In5Ga2AlN8 (P3m1), +3.38% shear strain between [1-100] and [11-20]; PET-OMAD-S+D3(BJ) (machine-learned potential); strain energy per atom 2.964 meV atom⁻¹; tangential stress 2.050 GPa
calcium aluminum telluride (Ca₂Al₂Te₅) (P-3m1), +0.8% (0001) biaxial strain; r2SCAN+D3(BJ); strain energy per atom 0.926 meV atom⁻¹; mean in-plane stress σ∥ (positive = tensile) 0.589 GPa
delafossite CuInO₂ (R-3m), shear strain of +3% between the [1-100] and [11-20] directions; PET-OMat-S (machine-learned potential); strain energy per atom 1.983 meV atom⁻¹; tangential stress 1.511 GPa
B11 TiAu (P4/nmm), +1.5% (110) biaxial strain; PET-OMAD-S (machine-learned potential); strain energy per atom 6.599 meV atom⁻¹; mean in-plane stress σ∥ (positive = tensile) 4.128 GPa